We ran DFT-r2SCAN on a Ge dangling bond (backed by two Ge and one O) near the interface of GeO2 on Ge(001) (0.9 Å into the Ge from interface 1, total charge 0, reaction: Ge-H + NH3 → Ge-NH2 + H2) (remark: one path at one site in one model; the bonds that change differ from those named; an end point may not be fully relaxed; may include a change elsewhere in the stack; more than one step, with one saddle converged; not checked against measurements) and found that its energy of the transition state relative to the neutral passivated site alone and NH3 in the gas is 1.87 eV.